Computed values

r2SCAN+D3(BJ) run on HfTi₂VO₈ [Cm], neutral titanium vacancy defect (6-fold site), 36-atom cell, from the pure elements (remark: doubtful: it includes the strain energy of another functional's geometry) finished: E_f = 10.63 eV
DFT-PBEsol run on Y₂Rh₄AlGe₃ [P4̄m2] finished: formation enthalpy = -0.92 eV/atom
DFT-HSE06 run on In₂AlPAs₂ [P3m1], aluminum-site zinc (next to 1 As and 3 P), 1 in 8 finished: calculated largest gap near E_F = 1.123 eV, calculated energy gap between occupied and unoccupied states = 0.000 eV
DFT-r2SCAN run on ZnSe [P4₂/mnm] finished: a-axis lattice constant = 6.888 Å, lattice constant c = 4.030 Å, D_calc = 5.014 g/cc, avg. NN distance r_NN = 2.429 Å, shortest nearest-neighbor distance = 2.429 Å [experiment: ZnSe (zincblende, F-43m): density = 5.27 g/cm³]
DFT-HSE06 run on W₄C₃ [I4/mmm] finished: density of electronic states g(E) within roughly 0.4 eV on either side of the Fermi level = 0.313 states/eV per atom
r2SCAN0 run on Cs₂RuF₂Br₄ [I4/mmm] finished: max. atomic spin moment m_s = 1.757 μ_B
DFT-r2SCAN run on RbK4F5 [C2/m], (100) surface, 11.0 Å film finished: surface energy per unit area = 0.62 J m⁻²
DFT-HSE06 run on Ni₅Cu [P4/mmm] (remark: doubtful: the cells may be in different spin or electronic states, so their differences needn't come from the stated change) finished: net spin moment = 0.63 μB/atom
DFT-HSE06 run on ZnHfN2 [Fdd2] finished: optical absorption threshold at 10 per micron = 4.611 eV, R at 589 nm = 17.12 %, index of refraction n for 589 nm light = 2.412, extinction coefficient k at 589 nm = 0.000, index of refraction n for 193 nm light = 2.724, extinction coefficient k at 193 nm = 1.536
HISS run on Cd₂HgSe₂Te [Cm], (010) surface plane, 4.4 Å film finished: calculated E_g (direct) = 2.761 eV
r2SCAN+SOC run on BaMgAuAg [R3m], (11-20) surface, 9.5 Å film finished: density of electronic states g(E) within roughly 0.2 eV on either side of the Fermi level = 0.505 states/eV per atom
DFT-PBEsol run on Ca₃IrIn₃Ge₂ [P31m], germanium-site arsenic, 1 in 6 finished: density of electronic states g(E) within roughly 0.4 eV on either side of the Fermi level = 0.496 states/eV per atom
DFT-PBEsol run on MoNi₂Zn, slab model of the (110) surface, about 7 Å thick finished: density of electronic states g(E) within roughly 0.2 eV on either side of the Fermi level = 0.721 states/eV per atom
DFT-PBEsol run on La2RuZn3 [R-3m], neutral Ru vacancy, 24-atom cell, from the pure elements finished: E_f = 1.02 eV
DFT-PBEsol run on Y₂Ni₄ZnAs₃ [P4̄m2], neutral nickel vacancy defect (site 1 of 3), 30-atom cell, from the pure elements finished: E_f = 0.79 eV
HISS run on YHOSe [P2₁/m], (100) surface plane, 10.3 Å film (remark: doubtful: it includes the strain energy of another functional's geometry) finished: surface energy per unit area = 0.52 J m⁻²
DFT-r2SCAN run on Ti₂CdC MAX phase, neutral titanium vacancy defect, 32-atom cell, from the pure elements finished: E_f = 4.48 eV
r2SCAN+D3(BJ) run on Ba₃VO₆ [Cmc2₁] finished: max. atomic spin moment m_s = 0.513 μ_B
DFT (LDA) run on CuGe3As4 [Pmn21] finished: density of electronic states g(E) within roughly 0.4 eV on either side of the Fermi level = 0.346 states/eV per atom
PET-OMAD-S (machine-learned potential) run on Hf2Zr5MoC4N4 [Fmm2], close pair finished: pair association energy (negative favors association) = 0.595 eV
DFT-HSE06 run on Ti₄MoAl₃ [Cm] finished: density of electronic states g(E) within roughly 0.4 eV on either side of the Fermi level = 0.544 states/eV per atom
DFT-r2SCAN run on Rb₂ZrBr₆ [I4/m], rubidium-site barium, 1 in 8 finished: cell spin magnetic moment = 1 μ_B, max. atomic spin moment m_s = 0.180 μ_B
DFT-HSE06 run on K₂Ti₂O₅ [C2/m], oxygen-site sulfur (next to 1 Ti), 1 in 20 finished: calculated largest gap near E_F = 4.394 eV, calculated energy gap between occupied and unoccupied states = 4.394 eV
r2SCAN+D4+SOC run on ThBrCl [P2₁/m], bromine-site sulfur, 1 in 8 finished: substitution energy E_sub = 0.02 eV